Simulation summary

At the r2SCAN meta-GGA level, Ag2HgSe2 in P21/c shows a formation energy of -0.2 eV per atom.
According to HSE06 hybrid DFT, cubic Pb2MgWO6 has a formation energy of -1.9 eV per atom.
According to r2SCAN meta-GGA, α-ZnP2 in P43212 has a formation energy of -0.3 eV per atom. When it is measured, the formation enthalpy is -101.7 kJ/mol (tetragonal, 298 K).
At the r2SCAN meta-GGA level, hexagonal PrCo4B in No. 191 shows a formation energy of -0.1 eV per atom.
According to r2SCAN meta-GGA, MgPt3O6 in Cmmm has a formation energy of -1.1 eV per atom.
At the r2SCAN meta-GGA level, monoclinic SrCaZn2As3 in No. 12 shows a formation energy of -1.0 eV per atom.
At the r²SCAN+rVV10 level, monoclinic Rb2Sn2Te3 in No. 14 shows a formation energy of -0.7 eV per atom.
According to r²SCAN+rVV10, orthorhombic Sr2PdGe in No. 38 has a formation energy of -0.7 eV per atom.
At the r2SCAN meta-GGA level, hexagonal Sc4P3Te in No. 194 shows a formation energy of -1.7 eV per atom.
At the B3LYP level, triclinic ordered CuGa0.0625Al0.9375Se1.5S0.5 in No. 1 shows a formation energy of -0.9 eV per atom.
According to r²SCANh, monoclinic Cu16Zn7SnSi8S32 in No. 8 has a formation energy of -0.7 eV per atom.
At the r²SCAN+U level, orthorhombic GaVO4 in No. 63 shows a formation energy of -2.3 eV per atom.
According to HSE06 hybrid DFT, alpha-LiGaO2 in R-3m has a formation energy of -2.1 eV per atom.
At the r2SCAN meta-GGA level, monoclinic Nb2Sb4O15 in No. 4 shows a formation energy of -1.8 eV per atom.
At the r2SCAN meta-GGA level, TaFe in R-3m shows a formation energy of -0.1 eV per atom.
At the r²SCAN0 level, Mg15PdSi8O32 in R-3m shows a formation energy of -3.0 eV per atom.
According to r2SCAN meta-GGA, GdMoO4Cl in C2/m has a formation energy of -2.7 eV per atom.
According to r2SCAN meta-GGA, orthorhombic Sr3Cu2Ge3 in No. 63 has a formation energy of -0.5 eV per atom.
According to r2SCAN meta-GGA, cubic Ge32AsSe31 in No. 221 has a formation energy of -0.1 eV per atom.
At the r²SCAN+rVV10 level, orthorhombic BiSnO2Br in No. 63 shows a formation energy of -1.3 eV per atom.
At the r²SCAN+rVV10 level, orthorhombic La5Bi4Se in No. 71 shows a formation energy of -1.5 eV per atom.
At the r2SCAN meta-GGA level, hexagonal PrCd3P3 in No. 194 shows a formation energy of -0.6 eV per atom.
According to r2SCAN meta-GGA, MgZn7O8 in P3m1 has a formation energy of -1.8 eV per atom.
According to r²SCAN+rVV10, orthorhombic MgSn2Sb2 in No. 36 has a formation energy of 0.0 eV per atom.